PBEsol on HSE06 geometries predicts that Ir on Si's site in diamond cubic Si (space group Fd-3m) (charge 0, spin 1/2, about C3v symmetry, nucleus: Si with 4 Si at 2.35 to 2.36 Å, 6.01 Å from the atom with the most spin, mean of 3 alike) (remark: the isotropic part lacks core polarization) has a ²⁹Si Fermi contact term of -22.8 MHz and a b(²⁹Si) (A∥ = a + 2b) of -1.88 MHz.
PBEsol on HSE06 geometries predicts that a hydrogen interstitial defect complexed with a carbon atom occupying a silicon lattice site in low quartz (SiO2) (charge 0, spin 1/2, about C1 symmetry, nucleus: Si with 4 O at 1.60 to 1.61 Å, 2.93 Å from the atom with the most spin) (remark: this charge is never the stable one; the isotropic part lacks core polarization) has a ²⁹Si Fermi contact term of -18.7 MHz and a b(²⁹Si) (A∥ = a + 2b) of -2.54 MHz.